Task: estimate the derived from DFT (r2SCAN) result for AgZn₃GaS₅ (space group C222₁) (start: r²SCAN).
Answer: band gap of the r2SCAN starting point for G0W0 2.09 eV

Q: What does DFT-HSE06 give for PbPr2Si2Se8 (space group Cc) (remark: 4f levels left out)?
A: The theoretical band gap E_g is 2.49 eV.

Q: What does DFT-r2SCAN give for GdCo₄Sn₆ (space group I-42m)?
A: The maximum on-site magnetic moment is 7.12 Bohr magnetons, the μ_0M is 0.50 T, the absolute spin polarisation at the Fermi level is 5 % and the energy advantage of parallel spin alignment over the best alternative arrangement is 46 meV per magnetic atom.

Task: estimate the DFT-PBEsol result for the (221) Ta₆AlSb surface (space group Pm-3).
Answer: E_vac − E_F 3.97 eV